Simulation summary

Crystal; Symmetry; Functional; Enthalpy of mixing ΔH_mix from the P4/nmm end members CaCdGe and CaCdSi [meV atom⁻¹]
Ca4Cd4Si3Ge; I4mm; HSE06; 0.241